{"compound": "cubic Ti3MgC", "space_group": "Pm-3m", "system": "neutral C-site vacancy, 40-atom cell", "method": "DFT-r2SCAN", "mean outward shift of the defect site's first shell of neighbours [Å]": 0.014, "largest shift of a host atom [Å]": 0.014}
{"compound": "monoclinic Zn5Cd2MgO8", "space_group": "Pm", "system": "neutral Cd-on-Zn antisite (site 5 of 5), 32-atom cell, from the pure elements", "method": "r2SCAN+D3(BJ)", "remark": "doubtful: it includes the strain energy of another functional's geometry", "defect formation energy [eV]": 0.94}
{"compound": "ZrPtSe2Te2", "space_group": "P-3m1", "system": "neutral Se vacancy, 24-atom cell, from the pure elements", "method": "PET-OMat-S (machine-learned potential)", "remark": "doubtful: it includes the strain energy of another functional's geometry", "defect formation energy [eV]": 3.26}
{"compound": "trigonal Al2CuNi3Hf2(11-20)", "space_group": "P3m1", "system": "8.2 Å film", "method": "HSE12s", "remark": "doubtful: it includes the strain energy of another functional's geometry", "surface energy [J/m²]": 2.15}